Calculated properties

Q: What does B2GP-PLYP-D3(BJ)//ωB97X-D3(BJ) give for the gas-phase dissociative electron attachment e⁻ + Nb(O)Et3 → Nb(O)Et2⁻ (rearranged) + C2H5 (remark: not checked against measurements; a ground state's spin is unsure)?
A: The thermochemical onset at 0 K is 2.03 eV.

Q: What does r2SCAN-D4//ωB97X-D3(BJ) give for the gas-phase electron-impact dissociative ionization e + LaCl2(NiPr2) → LaCl(NiPr2)⁺ + Cl + 2e (remark: not checked against measurements)?
A: The thermochemical onset at 0 K is 10.18 eV.

Q: What does ωB97M-V//ωB97X-D3(BJ) give for the gas-phase ion-pair formation e⁻ + Ru(NH2)(hfac)(CO)2 → Ru(NH2)(hfac)(CO)⁻ + CO⁺ + e⁻ (hfac: hexafluoroacetylacetonato) (remark: not checked against measurements)?
A: The thermochemical onset at 0 K is 13.24 eV.

Task: estimate the ωB97M-V//ωB97X-D3(BJ) result for the gas-phase dissociative ionization e⁻ + MnCp(CO)2(NH3) → MnCp(CO)2 + NH3⁺ + 2 e⁻ (remark: not checked against measurements; the double hybrid and the other functionals disagree; a ground state's spin is unsure).
Answer: thermochemical onset at 0 K 11.11 eV

Q: What does CCSD(T)//ωB97X-D3(BJ) give for the gas-phase dissociative ionization e⁻ + AlMe(acac) → Al(acac) + CH3⁺ + 2 e⁻ (acac: acetylacetonato) (remark: not checked against measurements)?
A: The thermochemical onset at 0 K is 11.70 eV.

Task: estimate the ωB97M-V//ωB97X-D3(BJ) result for the gas-phase ion-pair formation e⁻ + YCl3(PMe3) → YCl2(PMe3)⁺ + Cl⁻ + e⁻ (remark: not checked against measurements).
Answer: thermochemical onset at 0 K 7.41 eV

Q: What does B2GP-PLYP-D3(BJ)//ωB97X-D3(BJ) give for the gas-phase dissociative electron attachment e⁻ + MnCp(CO)(CNMe) → MnCp(CO) + CNMe⁻ (as loosely held pieces) (CNMe: methyl isocyanide) (remark: not checked against measurements; a ground state's spin is unsure; spin-contaminated)?
A: The thermochemical onset at 0 K is 1.47 eV.

Q: What does CCSD(T)//ωB97X-D3(BJ) give for the gas-phase dissociative electron attachment e⁻ + Co(EtCp)H → Co(EtCp)⁻ + H (remark: not checked against measurements)?
A: The thermochemical onset at 0 K is 2.15 eV.

Task: estimate the PBE0-D3(BJ)//ωB97X-D3(BJ) result for the gas-phase dissociative ionization e⁻ + Fe(CO)3(thf) → Fe(CO)2(thf)⁺ + CO + 2 e⁻ (thf: tetrahydrofuran) (remark: not checked against measurements).
Answer: thermochemical onset at 0 K 7.26 eV

Q: What does B2GP-PLYP-D3(BJ)//ωB97X-D3(BJ) give for the gas-phase dissociative ionization e⁻ + Sc(tBu)Cl2 → Sc(tBu)Cl + Cl⁺ + 2 e⁻ (remark: not checked against measurements)?
A: The thermochemical onset at 0 K is 18.30 eV.

Q: What does r2SCAN-D4//ωB97X-D3(BJ) give for the gas-phase dissociative ionization e⁻ + Y(iPr)Cl2 → YCl2⁺ + iPr + 2 e⁻ (remark: not checked against measurements)?
A: The thermochemical onset at 0 K is 8.96 eV.

Task: estimate the ωB97M-V//ωB97X-D3(BJ) result for the gas-phase dissociative ionization e⁻ + Sc(NH2)(OEt)2 → Sc(OEt)2⁺ + NH2 + 2 e⁻ (remark: not checked against measurements).
Answer: thermochemical onset at 0 K 9.84 eV

Q: What does r2SCAN-D4//ωB97X-D3(BJ) give for the gas-phase dissociative ionization e⁻ + TiCl3(hfac) → TiCl2(hfac)⁺ + Cl + 2 e⁻ (hfac: hexafluoroacetylacetonato) (remark: not checked against measurements)?
A: The thermochemical onset at 0 K is 10.87 eV.

Q: What does CCSD(T)//ωB97X-D3(BJ) give for the gas-phase ion-pair formation e⁻ + Si(iBu)F3 → SiF3⁻ + iBu⁺ (rearranged) + e⁻ (remark: not checked against measurements)?
A: The thermochemical onset at 0 K is 8.45 eV.

Q: What does B2GP-PLYP-D3(BJ)//ωB97X-D3(BJ) give for the gas-phase ion-pair formation e⁻ + AsMe2(OiPr) → AsMe2⁻ + OiPr⁺ (rearranged) + e⁻ (remark: not checked against measurements)?
A: The thermochemical onset at 0 K is 8.16 eV.

Q: What does CCSD(T)//ωB97X-D3(BJ) give for the gas-phase dissociative electron attachment e⁻ + Sn(OH)(Me-amd) → Sn(Me-amd) + OH⁻ (Me-amd: N,N'-dimethylacetamidinato) (remark: not checked against measurements)?
A: The thermochemical onset at 0 K is 2.19 eV.

Task: estimate the ωB97M-V//ωB97X-D3(BJ) result for the gas-phase dissociative ionization e⁻ + SeCl(NHtBu) → SeCl⁺ + NHtBu + 2 e⁻ (remark: not checked against measurements).
Answer: thermochemical onset at 0 K 11.84 eV

Task: estimate the PBE0-D3(BJ)//ωB97X-D3(BJ) result for the gas-phase dissociative electron attachment e⁻ + Se(NH2)(NEt2) → Se(NH2)⁻ + NEt2 (remark: not checked against measurements).
Answer: thermochemical onset at 0 K 0.57 eV

Q: What does B2GP-PLYP-D3(BJ)//ωB97X-D3(BJ) give for the gas-phase dissociative ionization e⁻ + TeCl(OSiMe3) → TeCl + OSiMe3⁺ (rearranged) + 2 e⁻ (remark: not checked against measurements)?
A: The thermochemical onset at 0 K is 8.82 eV.

Q: What does PBE0-D3(BJ)//ωB97X-D3(BJ) give for electron ionization of gaseous Mn(SiH3)(CO)5 with neutral loss of Mn(CO)5 to leave SiH3⁺ and 2 free electrons (remark: not checked against measurements)?
A: The thermochemical onset at 0 K is 10.75 eV.

Task: estimate the r2SCAN-D4//ωB97X-D3(BJ) result for the gas-phase dissociative electron attachment e⁻ + Mn(EtCp)(OH) → Mn(OH) + EtCp⁻ (remark: not checked against measurements).
Answer: thermochemical onset at 0 K 1.43 eV

Task: estimate the B2GP-PLYP-D3(BJ)//ωB97X-D3(BJ) result for the gas-phase ion-pair formation e⁻ + AlCl2(iPr-amd) → AlCl2⁻ + iPr-amd⁺ (rearranged) + e⁻ (iPr-amd: N,N'-diisopropylacetamidinato) (remark: not checked against measurements).
Answer: thermochemical onset at 0 K 8.72 eV

Q: What does ωB97M-V//ωB97X-D3(BJ) give for e⁻ + BCl2(hmds) → BCl2⁻ + hmds (gas-phase DEA) (hmds: bis(trimethylsilyl)amido) (remark: not checked against measurements)?
A: The thermochemical onset at 0 K is 4.30 eV.

Q: What does PBE0-D3(BJ)//ωB97X-D3(BJ) give for the gas-phase dissociative electron attachment e⁻ + CrCp(CO)(NO) → CrCp(CO) + NO⁻ (remark: not checked against measurements)?
A: The thermochemical onset at 0 K is 1.76 eV.